HISS predicts that a-InGaZnO (In:Ga:Zn = 1:1:2) with one O atom replaced by F (where the host O had one 1.82 Å bond to Ga and two bonds to Zn of 1.96 and 1.97 Å) (remark: a learned potential made the glass; not checked against measurements; one site in one model) has a Fermi level, counted upwards from the conduction band minimum, at which the ion takes two electrons and parts into a neutral O vacancy and a distant ion (charge +1) of 0.14 eV.

r2SCAN gives the 13 non-hydroxyl O atoms (those within 4 Å of the defect) at interstitial H (charge +1; as a hydroxyl; nearest metals Zn at 2.4 Å, Ga at 2.4 Å, Zn at 2.4 Å, Ga at 2.6 Å and Zn at 3.0 Å) in amorphous Ga-Zn oxide (Ga:Zn = 1:1) (remark: not checked against measurements; a learned potential made the glass; without the cell's charged background, about 0.2 eV higher per unit of positive charge) a mean initial-state O 1s core-level shift (CLS) in binding energy vs. the same atoms without the defect of 0.17 eV.